Simulation summary

thermal ALD of Pt on Pt(111) from Pt(MeCp)(CH3)3, then O2, then NH3, doses: 10 Pa for 2 s then 100 Pa for 10 s then 100 Pa for 10 s, with 5 s purges
functional: a mean-field microkinetic model on rev-vdW-DF2 (worse than guessing on published processes)
remark: this model missed its lab check; the model has no sink for the precursor's carbon, so any that stays limits growth; self-limited growth
net Pt deposition per ALD cycle at 300 °C: 2.4 atoms/nm²
net Pt deposition per ALD cycle at 400 °C: 2.7 atoms/nm²